Simulation summary

CoFe$_2$V$_3$(PO$_4$)$_6$ [P1] by r2SCAN+U -> mean Bader charge (Co) 1.53 e, mean Bader charge (Fe) 1.59 e, mean Bader charge (V) 2.32 e, mean Bader charge (P) 3.90 e, mean Bader charge (O) -1.46 e
Zr$_3$Pd$_{12}$Al [P4/mmm] by r²SCAN -> interband ε2 (3 eV) 17, interband ε2 (5 eV) 8.2
YAuSn [P63mc] by r²SCAN -> shear modulus 47.1 GPa, Young's modulus 120 GPa, Poisson ratio 0.27, density 9.51 g/cm³, hydrostatic bulk modulus 84.0 GPa, universal anisotropy index 0.23
Pr$_4$V$_5$Si$_4$O$_{22}$ [P$\bar{1}$] by r2SCAN+U shifted to the HSE06 gap (remark: 4f levels left out) -> calculated onset above band gap 0.00 eV, onset of direct absorption at 10 per μm 1.36 eV, direct absorption at 589 nm 11 per μm, efficiency of an ideal solar cell 0.5 μm thick by direct absorption 32.5 %
RbMgCrCl6 [P312] by r2SCAN+U+rVV10 -> Curie Weiss temperature 2.0 K
(O2)Zn2F6 [P2/c] by HSE -> calculated least direct gap 0.47 eV
Bi3O2Se3 [I4/mmm] by r2SCAN shifted to the HSE06 gap + spin-orbit coupling -> refractive index at 589 nm (across c) 3.58, refractive index at 589 nm (along c) 3.71
TaIrZn [Cmcm] by r²SCAN -> absorption of a small sphere in water (400 to 700 nm) 11 μm²/μm³, absorption of a small sphere in water (700 to 1350 nm) 5.2 μm²/μm³
Am$_2$TiVO$_6$ [C2/m] by r2SCAN+U -> net magnetic moment 0.00 μB per atom
Pt$_2$Cu$_3$Zn$_4$ [C2/m] by r²SCAN -> reflectance (450 nm) 51 %, reflectance (550 nm) 66 %, reflectance (633 nm) 78 %, reflectance (650 nm) 79 %
Sc$_6$BiAs$_2$S$_3$ [C2/m] by r²SCAN -> bulk modulus 88 GPa
Na2CrCl4 [P21/c] by r2SCAN+U -> largest spin moment within a sphere 3.46 μB, best other order less best altermagnet -2.2 meV per magnetic atom
La$_6$Sn$_2$TeSe$_3$ [C2/m], 119Sn Mössbauer parameters by r2SCAN+rVV10 -> isomer shift against CaSnO3 or SnO2 (Sn) 1.99 mm/s, quadrupole splitting (Sn) 0.05 mm/s
Hf3Co8Ga [R3m] by r²SCAN -> formation energy -0.26 eV per atom
Sc$_2$PtB$_6$ [Pbam] by r²SCAN -> absorption of a small sphere in water (400 to 700 nm) 14 μm²/μm³, absorption of a small sphere in water (700 to 1350 nm) 8.0 μm²/μm³
ordered In$_{0.875}$Ga$_{0.125}$ [Fm$\bar{3}$m] by r²SCAN -> reflectance (450 nm) 90 %, reflectance (550 nm) 89 %, reflectance (633 nm) 90 %, reflectance (650 nm) 90 %